r2SCAN+U run on monoclinic MnMgY2O6 (C2/m), (110) slab, a half layer of Mg termination above O finished: moment within spheres of topmost atoms (Mn) = 2.54 μB